DFT results

Q: What does r2SCAN give for the (201) surface of VIr4Be3 [Pmmn]?
A: The surface energy per unit area is 2.9 J/m^2.

Task: estimate the r2SCAN result for Ba4Ce3O9(O2) [P-1].
Answer: net spin moment 0.0 μB/atom

Q: What does r2SCAN+rVV10 give for trigonal Y2O2S?
A: The K0 is 130 GPa.

Task: estimate the r2SCAN result for TaMn2Al5 [I4/mmm].
Answer: net spin moment 0.6 μB/atom

Q: What does r2SCAN+rVV10 give for CsYO2 [P6_3/mmc, hexagonal]?
A: The average volume per atom is 18 Å³ per atom.

Q: What does r2SCAN give for the (01-13) face of Ti2TaO2N [P3_121, trigonal]?
A: The vacuum work function is 3.7 eV.

Task: estimate the r2SCAN+U result for NiMnSi2O6 [P2_1/c, monoclinic].
Answer: formation energy per atom -2.5 eV/atom

Task: estimate the r2SCAN result for Li2Mg3Al2Te2Se5 [P-3m1, trigonal].
Answer: crystal density 3.98 g cm⁻³, energy relative to competing phases 151 meV per atom and E_coh 3.42 eV/atom

Task: estimate the r2SCAN+rVV10 result for MnIn23As7TeSe24 [Cm, monoclinic].
Answer: G-modulus 16 GPa and Young modulus 41 GPa

Task: estimate the r2SCAN+rVV10 result for Sr4LaSbTe2Se2 [R3m, rhombohedral].
Answer: G-modulus 27 GPa and Young modulus 67 GPa

Task: estimate the r2SCAN result for Na6LiAl3Ge2O12 [Pc, monoclinic].
Answer: K0 75 GPa

Q: What does r2SCANh give for ZnBe2Te3 [Cc]?
A: The calculated min. direct gap is 3.26 eV, the bandgap calculated with spin–orbit coupling (SOC) is 2.58 eV, the crystal density is 5.29 g cm⁻³ and the energy relative to competing phases is 11 meV per atom.

Task: estimate the r2SCAN result for ordered Mg0.75Zn0.25Te [I-42m, tetragonal].
Answer: crystal density 4.15 g cm⁻³, energy relative to competing phases 12 meV per atom and E_coh 2.89 eV/atom

Q: What does r2SCAN give for Ce2HfO5 [Pnma, orthorhombic]?
A: The K0 is 122 GPa.

Task: estimate the r2SCAN+U result for NiAl2SiO6 [R3, rhombohedral].
Answer: maximum local magnetic moment 1.68 μB, μ_0M_s 0.00 T and energy by which FM order is favored over the best competing order -1 meV per magnetic atom

Task: estimate the r2SCAN result for Fe2Pt [I4/mmm, tetragonal] (elements: metals).
Answer: lowest antisite pair formation energy 0.12 eV

Q: What does HSE06 give for SbO2(OH) [P-1, triclinic]?
A: The calculated min. direct gap is 3.72 eV.

Task: estimate the r2SCAN, against HSE06's band edges result for N on O's site in Cu2ScGaO4 [P2/m].
Answer: acceptor level above the VBM 0.66 eV, deepest defect level measured from the nearest band edge 0.66 eV, acceptor-related emission peak energy 1.76 eV and classical barrier for nonradiative carrier capture 1.57 eV

Q: What does r2SCAN+rVV10 give for CrNb4V2SiO20 [Pm]?
A: The net spin moment is 0.0 μB/atom.

Q: What does HSE06 give for Pt2BrCl3 [Cmc21]?
A: The formation energy per atom is -0.5 eV/atom.

Task: estimate the r2SCAN+rVV10 result for Cs2Th5Sb6 [R-3m, rhombohedral].
Answer: area-weighted mean surface energy from the Wulff construction 0.28 J/m^2, percentage of total facet area from the dominant form in the equilibrium morphology 71 %, equilibrium crystal shape (ECS) flatness 5, elongation of the equilibrium crystal shape 1 and formation energy of a 5-nanometer particle -0.810 eV/atom

Task: estimate the r2SCAN result for the (001) face of Sc6Rh8Pb3 [P4/mmm, tetragonal] (remark: on (001), nearest to Pb).
Answer: DFT-r2SCAN reaction barrier for H2O dissociation starting from the free molecule and clean surface 1.77 eV, DFT-r2SCAN reaction barrier for H2O dissociation from the adsorbed molecular precursor 1.88 eV and transition-state (TS) energy for H2O splitting at the r2SCAN level 1.77 eV

Q: What does r2SCAN give for Sc7Ta8N16 [P-3m1]?
A: The K0 is 274 GPa.

Q: What does r2SCAN+U+rVV10 give for Hg2Co12Si16O41Cl8 [Cm, monoclinic] (remark: the magnetic order is undecided)?
A: The net spin moment is 0.5 μB/atom.

Task: estimate the r2SCAN result for LiRh3O6 [I41/amd].
Answer: crystal density 5.86 g cm⁻³, energy relative to competing phases 74 meV per atom, E_coh 4.57 eV/atom and density of states at the Fermi level 0.41 per eV per atom

Q: What does HSE06 give for ordered LiIn1.5Ga0.5AsTeSe [P-4m2, tetragonal]?
A: The calculated min. direct gap is 0.88 eV and the bandgap calculated with spin–orbit coupling (SOC) is 0.69 eV.

Task: estimate the r2SCAN result for Ba3BiO5 [C2] (temperature: 300, doping: 20).
Answer: n-type Fermi surface complexity factor Nv*K* at 10²⁰ cm⁻³ and 300 K 0.9, best-to-worst-axis S²σ ratio at 300 K, at the electron concentration that maximises the best-axis S²σ 1000, p-type Fermi surface complexity factor Nv*K* at 10²⁰ cm⁻³ and 300 K 1.8 and p-type power factor anisotropy at 300 K (best-axis peak over worst-axis value at the same doping) 961.0

Task: estimate the HSE06 result for K2PtSiTe4 [I4/mcm, tetragonal].
Answer: calculated band gap 1.8 eV

Task: estimate the r2SCAN+U+rVV10 result for the (201) face of NaCo2O4 [P2_1/m, monoclinic].
Answer: surface energy per unit area 1.3 J/m^2

Task: estimate the HSE06 result for hexagonal perovskite Ba5Ta4O15.
Answer: calculated min. direct gap 4.58 eV

Q: What does r2SCAN+rVV10 give for Ba2ScSbO3 [P4/nmm, tetragonal]?
A: The net spin moment is 0.0 μB/atom.

Q: What does r2SCAN+rVV10 give for InSnI3 [R-3, rhombohedral]?
A: The average volume per atom is 43 Å³ per atom.